DFT results

r2SCAN+D3(BJ) gives a Sb atom occupying a S lattice site (site 3 of 4) in ZrSn3S8 (space group C2/m) (12.5% Sb substitution) (remark: doubtful) a net spin moment of the cell of 0.286 μB and a largest spin moment on one atom of 0.047 μB.
PBE gives a S atom occupying a F lattice site (4-fold site) in SrCdF4 (space group R-3m) (sublattice concentration 1/16) a net spin moment of the cell of 1 μB and a largest spin moment on one atom of 0.917 μB.
r2SCAN gives a B atom occupying a Si lattice site in ordered MgSn0.5Si0.5O3 (space group R3) (sublattice concentration 1/4) a net spin moment of the cell of 1 μB and a largest spin moment on one atom of 0.231 μB.
PBE gives a neutral Co vacancy in CoAl (space group P4/mmm) (under -0.5% of biaxial strain in the (001) plane, 32-atom cell) a net spin moment of the cell of 0.711 μB and a largest spin moment on one atom of 0.098 μB.